PdFe4Ni2 [P-1] by HISS → D(E) averaged from about 0.4 eV below to about 0.4 eV above EF 0.278 states/eV per atom, spin polarization near the Fermi level -28.97 %, maximum site-projected spin moment 3.252 μB
ordered Sn0.3125Ge0.6875 [Cm], point defect Bi_Sn (site 1 of 5), 1 out of 15 by DFT-r2SCAN (remark: doubtful) → D(E) averaged from about 0.4 eV below to about 0.4 eV above EF 0.139 states/eV per atom